DFT results

At the DFT-PBEsol level, ordered Mg0.5Zn0.5O (space group P-4m2) (+2% biaxial strain in (100), no Poisson relaxation) shows a mean distance to the nearest neighbour of 1.995 Å, a shortest distance from Mg to its first shell of neighbours of 1.990 Å and a longest distance from Mg to its first shell of neighbours of 1.998 Å. At the DFT-PBEsol level, TiSiC2 (space group P3m1) (+2% uniaxial strain along [0001], other dimensions held) shows a mean distance to the nearest neighbour of 1.925 Å, a shortest distance from Ti to its first shell of neighbours of 1.974 Å and a longest distance from Ti to its first shell of neighbours of 2.123 Å. According to DFT-PBEsol, titanium nickel tin (TiNiSn) (space group F-43m) (using the HfNiSn cell parameters) has a mean distance to the nearest neighbour of 2.613 Å and a mean distance from the Ti site to its 4 nearest neighbours of 2.613 Å. According to DFT-PBEsol, hcp titanium (-3.6% biaxial strain in (0001), no Poisson relaxation) has a mean distance to the nearest neighbour of 2.798 Å, a shortest distance from Ti to its first shell of neighbours of 2.798 Å and a longest distance from Ti to its first shell of neighbours of 2.805 Å. At the DFT-PBEsol level, MgPd3 (space group Pm-3m) (using the LaPd3 cell parameters) shows a mean distance to the nearest neighbour of 2.935 Å and a mean distance from the Mg site to its 12 nearest neighbours of 2.935 Å. According to DFT-PBEsol, GaAl2P2As (space group P3m1) (using the InAl2P2As cell parameters) has a mean distance to the nearest neighbour of 2.441 Å and a mean distance from the Ga site to its 4 nearest neighbours of 2.464 Å. At the DFT-PBEsol level, VCoSn (space group F-43m) (using the NbCoSn cell parameters) shows a mean distance to the nearest neighbour of 2.551 Å and a mean distance from the V site to its 4 nearest neighbours of 2.551 Å. According to DFT-PBEsol, ordered RuGe0.25Si0.75 (space group R3) (using the Co4GeSi3 cell parameters) has a mean distance to the nearest neighbour of 2.298 Å and a mean distance from the Ru site to its 13 nearest neighbours of 2.537 Å. At the DFT-PBEsol level, CaRh2P2 (space group I4/mmm) (using the KRh2P2 cell parameters) shows a mean distance to the nearest neighbour of 2.553 Å and a mean distance from the Ca site to its 20 nearest neighbours of 3.614 Å. According to DFT-PBEsol, CsCl-type ruthenium monosilicide (space group Pm-3m) (+1.5% strain along the [110] axis, no transverse cell relaxation) has a mean distance to the nearest neighbour of 2.520 Å, a shortest distance from Si to its first shell of neighbours of 2.520 Å and a longest distance from Si to its first shell of neighbours of 2.545 Å. At the DFT-PBEsol level, NiAgAl (space group I4mm) (using the NiCuAl cell parameters) shows a mean distance to the nearest neighbour of 2.414 Å and a mean distance from the Ag site to its 14 nearest neighbours of 2.667 Å. According to DFT-PBEsol, K4ZnAs2 (space group R-3m) (+2% biaxial strain in (0001), no Poisson relaxation) has a mean distance to the nearest neighbour of 2.915 Å, a shortest distance from Zn to its first shell of neighbours of 2.296 Å and a longest distance from Zn to its first shell of neighbours of 2.296 Å. According to DFT-PBEsol, BaCd2As2 (space group P-3m1) (on the lattice of BaCd2P2) has a mean distance to the nearest neighbour of 2.766 Å and a mean distance from the As site to its 4 nearest neighbours of 2.691 Å. At the DFT-PBEsol level, Sr2Bi (space group I4/mmm) (using the Ca2Bi cell parameters) shows a mean distance to the nearest neighbour of 3.207 Å and a mean distance from the Sr site to its first shell of neighbours of 3.534 Å. According to DFT-r2SCAN, perovskite potassium tantalate (-3.6% biaxial strain in (001), no Poisson relaxation) has a mean distance to the nearest neighbour of 2.100 Å, a shortest distance from Ta to its first shell of neighbours of 1.926 Å and a longest distance from Ta to its first shell of neighbours of 1.998 Å. According to DFT-PBEsol, AgSn2 (space group Fm-3m) (using the PtSn2 cell parameters) has a mean distance to the nearest neighbour of 2.796 Å and a mean distance from the Ag site to its 8 nearest neighbours of 2.796 Å. According to DFT-PBEsol, In2ScN3 (space group P-3m1) (using the In2AlN3 cell parameters) has a mean distance to the nearest neighbour of 2.222 Å and a mean distance from the Sc site to its 6 nearest neighbours of 2.187 Å. At the DFT-r2SCAN level, MgSnO2 (space group R3m) (using the MgZnO2 cell parameters) shows a mean distance to the nearest neighbour of 1.935 Å and a mean distance from the Sn site to its 4 nearest neighbours of 2.149 Å. According to DFT-PBEsol, gallium arsenide (GaAs) (+3% biaxial strain in (111), no Poisson relaxation) has a mean distance to the nearest neighbour of 2.489 Å, a shortest distance from Ga to its first shell of neighbours of 2.489 Å and a longest distance from Ga to its first shell of neighbours of 2.521 Å. According to DFT-PBEsol, SrHgO2 (space group R-3m) has a mean distance to the nearest neighbour of 2.109 Å, a lattice constant a of 3.825 Å and a mean distance from the Sr site to its 6 nearest neighbours of 2.510 Å. According to DFT-PBEsol, 6H-SiC (space group P63mc) (+3% uniaxial strain along [0001], other dimensions held) has a mean distance to the nearest neighbour of 1.896 Å, a shortest distance from C to its first shell of neighbours of 1.895 Å and a longest distance from C to its first shell of neighbours of 1.938 Å. At the DFT-PBEsol level, B2 titanium aluminide (using the TiMo cell parameters) shows a mean distance to the nearest neighbour of 2.708 Å and a mean distance from the Al site to its 8 nearest neighbours of 2.708 Å. At the DFT-PBEsol level, cesium auride (CsAu) (space group Pm-3m) (+2.4% biaxial strain in (110), no Poisson relaxation) shows a mean distance to the nearest neighbour of 3.624 Å, a shortest distance from Au to its first shell of neighbours of 3.624 Å and a longest distance from Au to its first shell of neighbours of 3.681 Å. At the DFT-PBEsol level, YAlN2 (space group P3m1) (+2% biaxial strain in the (0001) plane, other dimensions held) shows a mean distance to the nearest neighbour of 2.000 Å, a shortest distance from Y to its first shell of neighbours of 2.164 Å and a longest distance from Y to its first shell of neighbours of 2.356 Å.